Computed values

r2SCAN+rVV10 run on monoclinic AgCrP₂Se₆ (C2) finished: volume per atom = 23.3 A^3/atom